First-principles data

| compound | space group | system | expt. | functional | remark | result |
|---|---|---|---|---|---|---|
| MoNi3 | Pmmn | (001) surface, 4.4 Å film | - | DFT-PBEsol | - | density of states within about 0.2 eV of the Fermi level 0.773 states/eV per atom |
| PdCuAl2 | Fm-3m | - | - | mTASK | - | computed band gap 0.00 eV |
| Fe2Pd7 | Fmmm | (001) surface, 11.6 Å film | - | DFT (r2SCAN) | - | net moment 1.03 μB/atom |
| TiAg4 | I4/m | (100) surface, 16.1 Å film | - | r2SCAN+SOC | - | density of states within about 0.2 eV of the Fermi level 0.635 states/eV per atom |
| Ti₂MnTe₆ | P-3m1, No. 164 | neutral Mnᵢ center, 36-atom simulation cell, with respect to the elemental phases | - | SevenNet-0 (machine-learned potential) | doubtful: it includes the strain energy of another functional's geometry | defect formation energy 0.29 eV |
| Nb₂W₂S₇Se | P3m1, No. 156 | Sb_{S} center (site 7 of 7), 14.3% Sb doping | - | DFT (LDA) | - | density of states within about 0.4 eV of the Fermi level 0.326 states/eV per atom |
| Fe₅Ni₇ | Cmmm, No. 65 | - | - | hybrid DFT (HSE06) | - | computed band gap 0.00 eV |
| Cu₂CdSiS₄ | Pmn2₁, No. 31 | - | band gap = 2.45 eV (orthorhombic) | DFT (r2SCAN) | - | computed band gap 1.44 eV |
| Ba₃LaO₄ | I4/mmm, No. 139 | (100)-oriented surface, 5.4 Å thick film | - | DFT-PBEsol | - | density of states within about 0.2 eV of the Fermi level 0.395 states/eV per atom |
| hafnium trisulfide (HfS₃) | P2₁/m, No. 11 | Y_{Hf} center, 1/8 substitution | - | rVV10 | doubtful | substitution energy 0.18 eV |
| ZrTiI₅Br | Cm, No. 8 | - | - | PBEsol+SOC | - | computed band gap 0.00 eV |
| Al2Te5 | I4/m | - | - | PBEsol+D3(BJ) | - | hole mass (harmonic mean over directions) 0.264 m_e |